Simulation summary

When an H atom (neighbours Zn at 1.76 Å (which has 4 O); nearest O at 2.40 and 2.43 Å) with the most spin in its sphere at interstitial H (charge 0; as H on metal; nearest metals Zn at 1.8 Å, Zn at 2.4 Å, Ga at 2.4 Å, In at 2.5 Å and In at 2.9 Å) in am-InGaZnO<sub>4</sub> is calculated with DFT (r2SCAN) (remark: a learned potential made the glass; this form is never the stable one in HSE06), the atomic s spin population ρ<sub>s</sub> in the PAW sphere is 0.240 electrons.